## FeSeO (P2₁/c), at 5 GPa
HSE results
calculated smallest direct gap: 2.996 eV

## Mg₂LaTaO₆ (R-3)
DD-RSH-CAM results
calculated smallest direct gap: 7.094 eV
median energy of the optical transitions: 11.62 eV

## Al₂Te₃ (R-3c)
HSE results
calculated smallest direct gap: 0.781 eV
experiment: Al2Te3 (hexagonal, P63mc): band gap = 2.3 eV

## SnSSe (P6₃mc), +3% biaxial strain in the (0001) plane
GW (G₀W₀@PBE) results
calculated smallest direct gap: 1.370 eV

## hexagonal BaF₂, at 16 GPa
HSE results
calculated smallest direct gap: 8.031 eV
hole mass (harmonic mean over directions): 1.868 m_e
median energy of the optical transitions: 15.79 eV
experiment: BaF2 (fluorite, Fm-3m) at ambient pressure: smallest direct gap = 11.0 eV (single crystal, Γ15-Γ1 interband transition, above exciton peak, reflection spectra)

## MgCd₂Zn₃Te₆ (Cm)
evGW0@r²SCAN results
calculated smallest direct gap: 2.180 eV

## Si₃Ge₅ (R3m), +3% biaxial strain in the (0001) plane
evGW0@r²SCAN results
calculated smallest direct gap: 0.593 eV

## Ba₂Ag₂ZnO₂Te₂ (I4/mmm), on the lattice of Ba2Ag2ZnO2Se2
M08-HX results
calculated smallest direct gap: 4.461 eV

## spinel CdAl₂O₄, at 4 GPa
HSE results
calculated smallest direct gap: 4.614 eV
hole mass (harmonic mean over directions): 0.798 m_e

## Sn₂GeS₆ (R-3)
M06-2X results
calculated smallest direct gap: 4.828 eV

## RbPtO₆I (P312), on the lattice of KPtO6I
HSE results
calculated smallest direct gap: 3.702 eV

## C₄H₅PO₄S (P-1)
HSE06+D3(BJ) results
calculated smallest direct gap: 4.079 eV

## Tl₂NaLaF₆ (I4/m)
DD-PBE0 results
calculated smallest direct gap: 6.528 eV

## Pb2SnSTeSe (Cm)
rVV10 results
remark: doubtful: the gap is so narrow that the bands may be crossed or inverted
calculated smallest direct gap: 0.119 eV

## C₁₆H₁₀HgN₄S₄ (C2), -0.8% biaxial strain in the (001) plane
HSE06+D3 results
calculated smallest direct gap: 3.561 eV

## SrZnGeSe₄ (Ama2)
HSE results
calculated smallest direct gap: 2.586 eV